InGaZnO₄ with an amorphous structure, O atom (bonded to 1 In, 1 Ga and 1 Zn; 3.92 Å from the defect) at interstitial H (charge -1; as H on metal; nearest metals Zn at 1.7 Å, Zn at 1.7 Å, Zn at 2.6 Å, Zn at 2.8 Å and Zn at 3.3 Å) / LAK on r2SCAN geometries (remark: such values missed their lab check; a learned potential made the glass; usually not the lowest form at this charge; includes a lasting rearrangement of the glass; the sign means little, as η is near 1) / ¹⁷O quadrupole coupling constant (C_Q) 5.04 MHz